Compound & Case & Theory & Remark & Energy of molecular adsorption, with negative values meaning bound [eV] \\
\hline
amorphous TiO$_2$ with 4.1 OH/nm² & H2O adsorbed on a full inhibitor layer of ethanol (bound by EtOH + OH* → C2H5O* + H2O; 4.1 per nm²), slab cell with a surface area of 1.46 nm² & HSE06-D3(BJ)//r2SCAN+rVV10 & r2SCAN+rVV10 missed its lab check on layers' densities and losses; one patch of a glass that a learned potential made & -0.77 \\
amorphous SiO$_2$ with 4.1 OH/nm² & tetrakis(dimethylamido)hafnium adsorbed on a full inhibitor layer of bis(dimethylamino)dimethylsilane (bound by SiMe2(NMe2)2 + H* → SiC4H12N* + C2H7N; 2.1 per nm²), slab cell with a surface area of 1.45 nm² & optB88-vdW//r2SCAN+rVV10 & not checked against measurements; one patch of a glass that a learned potential made; the slab has a lower form & -0.99 \\